DFT results

HISS run on TaPt2Ni (I4/mmm, tetragonal) finished: DOS near EF (about ±0.2 eV) = 0.288 states/eV per atom, avg. Fermi velocity vF = 7.204 10⁵ m/s
PBEsol+D3 run on CdI2-type SiS2 finished: lowest ω_opt(Γ) (< 0 if imaginary) = 237.0 cm-1